Simulation summary

rhombohedral Al2PSb (space group R3m) (+1.5% uniaxial strain along [0001]) was studied in DFT (r2SCAN), where its computed direct band gap equals 0.954 eV.
Within mBEEF, monoclinic NiMo (space group P21/m) is found to have an average DOS within approximately ±0.2 eV of the Fermi level of 0.860 states/eV per atom.
Within DFT (r2SCAN), rhombohedral Sn7STe6 (space group R-3m) (remark: without LO-TO splitting) is found to have a highest optical phonon frequency at Γ of 183 cm^-1.
Within DFT (PBEsol), tetragonal Rh2YCa (space group P4/mmm) is found to have a B0 of 92 GPa.
Within HLE17, trigonal SnSiGe2 (space group P3m1) (+3% biaxial strain in the (0001) plane) (remark: doubtful: the k-mesh, or the interpolation on it, may be too coarse) is found to have an average DOS within approximately ±0.2 eV of the Fermi level of 0.052 states/eV per atom.
Within DFT (PBEsol), tetragonal In2Zn2Zr3Hf (space group I4mm) is found to have a longitudinal wave velocity of the polycrystalline aggregate of 4.499 km s⁻¹, a S-wave velocity of the polycrystalline material of 2.415 km s⁻¹ and a θD from elastic constants of 299.0 K.
Within hybrid DFT (HSE06), orthorhombic RhIr3Fe2Ta2 (space group Fmmm) is found to have an average DOS within approximately ±0.2 eV of the Fermi level of 0.210 states/eV per atom, a spin polarization P close to the Fermi level of -51.60 % and a maximum site-projected spin moment of 3.227 μ_B.
Within PET-OMAD-S (machine-learned potential), orthorhombic Ga3Ta3B (space group Imm2) (remark: doubtful: the cell and its end members may not have kept one structure) is found to have a mixing enthalpy with respect to Immm Ta3B4 and Immm Ta3Ga4 of 157.9 meV per atom.
Within DFT (r2SCAN), D022 tantalum trialuminide (+2% biaxial strain in the (001) plane, other dimensions held) is found to have an average DOS within approximately ±0.2 eV of the Fermi level of 0.156 states/eV per atom, a mean Fermi speed of 3.201 10⁵ m/s, a strain energy per atom of 13.79 meV per atom and an average in-plane stress (tensile positive) of 6.728 GPa.
Within DFT (r2SCAN), tetragonal AgTi2 (space group I4/mmm) (-1% uniaxial strain along [001]) is found to have a strain averaged over the two transverse directions of 0.436 %.
In the lab, NiS2 (Pa-3) shows a band gap of 0.3 eV (pyrite). pyrite-type nickel disulfide (space group Pa-3) was studied in M11-L, where its computed electronic band gap equals 0.0 eV.
Within PET-OMat-S (machine-learned potential), tetragonal AlMn2Si (space group P4/mmm) is found to have a frequency of the lowest Γ-point optical mode (negative values denote imaginary frequencies) of 188.8 cm^-1.
cubic Al4CaSrO8 (space group F-43m) was studied in MACE-MPA-0 (machine-learned potential), where its Voigt–Reuss–Hill shear modulus equals 47.31 GPa, its VRH-averaged elastic modulus E equals 129.1 GPa, its elastic stiffness c11 equals 184.7 GPa, its elastic stiffness c12 equals 145.1 GPa, its elastic stiffness c44 equals 83.71 GPa and its νH equals 0.364.
Within DFT (r2SCAN), hexagonal magnesium cyanamide (space group P63/mmc) (+2.25% shear strain between [1-100] and [0001]) is found to have a strain energy per atom of 0.084 meV per atom and a shear stress component of 0.116 GPa.
tetragonal Al2Zn2La (space group P4/mmm) (on the lattice of SrZn2Al2) was studied in DFT (PBEsol) (remark: without LO-TO splitting), where its highest optical phonon frequency at Γ equals 287 cm^-1.
orthorhombic Mn2Fr2BrCl5 (space group Amm2) (+2.4% uniaxial strain along [100]) was studied in DFT (PBEsol) (remark: not the ground state), where its frequency of the lowest Γ-point optical mode (negative values denote imaginary frequencies) equals 18.61 cm^-1.
Within MACE-MPA-0 (machine-learned potential), rhombohedral HgCdSTe (space group R3m) (-3.6% biaxial strain in the (10-10) plane, other dimensions held) (remark: without LO-TO splitting) is found to have a highest optical phonon frequency at Γ of 274 cm^-1.
Within DFT (LDA), tetragonal CuNi2Hf (space group I4/mmm) is found to have an enthalpy of formation of -0.4 eV atom⁻¹.
Within DFT (PBEsol), orthorhombic In4PSb3 (space group Amm2) is found to have a θD from elastic constants of 207.4 K.
Within DFT (r2SCAN), tetragonal GaMg2AgS4 (space group I-42m) is found to have a ρ of 3.328 g/cm3, an average nearest-neighbor distance of 2.360 Å, an a-axis lattice constant of 5.738 Å, a lattice constant c of 10.74 Å and a mean bond length between the Mg site and its 4 nearest neighbours of 2.447 Å.
Co3IrNi (space group Cm) was studied in DFT (PBEsol), where its B0 equals 234 GPa.
Within hybrid DFT (HSE06), tetragonal FeNb5 (space group P4/mmm) (-0.8% biaxial strain in the (001) plane) is found to have a computed electronic band gap of 0.0 eV.
Within optB86b-vdW, Ta3Nb4 (space group I4/mmm) (-1.5% biaxial strain in the (110) plane) is found to have an average DOS within approximately ±0.2 eV of the Fermi level of 1.494 states/eV per atom.
monoclinic ScY5N6 (space group C2/m) was studied in HISS, where its computed electronic band gap equals 1.6 eV.